Calculated properties

Within DD-r²SCAN, N_{O} in corundum (alumina) (most stable configuration of each charge state) (remark: the supercell may bias an open shell's anisotropy; not checked against measurements) is found to have a biaxial strain coefficient of the formation energy, (001) plane, tensile strain positive, charge state q = 0 of -65 meV/%, a lowest slope of formation energy vs. tensile strain among defect orientations, uniaxial stress along [100], charge 0 of -46 meV/% and a rate of change of the formation energy with uniaxial-stress tensile strain along [100], q = 0, highest value over orientations of -11 meV/%.
Zr_{Hf} in monoclinic hafnium oxide (most stable configuration of each charge state) was studied in DFT-HSE06 (remark: the supercell may bias an open shell's anisotropy; not checked against measurements), where its change in formation energy per unit tensile biaxial strain in the (001) plane for charge state -1 with the Fermi level at the valence band maximum equals -74 meV/% and its formation energy change per unit tensile strain under [100] uniaxial stress, q = -1, EF at the valence band maximum equals -68 meV/%.